First-principles data

CsAgTiSe3 [Cmcm] by r2SCAN+rVV10 (remark: the magnetic order is undecided) => magnetic moment per atom 0.01 μB/atom
LuBeAlC2 [P2/m] by r2SCAN+rVV10 => mass density 7.06 g/cm^3, atomization energy per atom 6.01 eV per atom